Calculated properties

formula  symmetry  case  theory  density of states within about 0.2 eV of the Fermi level [states/eV per atom]
WMo₅  P4/mmm  uniaxially strained by -2.4% along [001]  DFT (r2SCAN)  0.499
Sc₂Te₂Se  I-4m2  -  DFT-PBEsol  0.241